Calculated properties

harmonic transition-state theory on RPBE//rev-vdW-DF2 run on the reaction CH3OH* → CH3O* + H* on Mo(110) precovered with 7.1 CO per nm², 1.12 nm² cell (remark: the barrier may be too high, as the path starts above the reactants' lowest state) finished: log10(kf/s⁻¹) at 200 °C = 9.5, log10(kf/s⁻¹) at 300 °C = 10.2, log10(kf/s⁻¹) at 400 °C = 10.7, common logarithm of the rate constant of the back reaction in s⁻¹ per site, at 300 °C and unit coverages = 2.5
harmonic transition-state theory on rev-vdW-DF2 run on reaction Rh(hfac)(CO)2* + O* → Rh(CF3C(O)CC(CF3)O)(CO)2* + OH* on Rh(100), hfac: hexafluoroacetylacetonate (remark: this method missed its lab check on barriers; the barrier may be too low, as DFT didn't follow the whole path) finished: log10 of the forward rate constant in s⁻¹ at 200 °C, per site at unit coverages = 1.2, log10 of the forward rate constant in s⁻¹ at 300 °C, per site at unit coverages = 3.2, log10 of the forward rate constant in s⁻¹ at 400 °C, per site at unit coverages = 4.6, common logarithm of the rate constant of the back reaction in s⁻¹ per site, at 300 °C and unit coverages = 4.9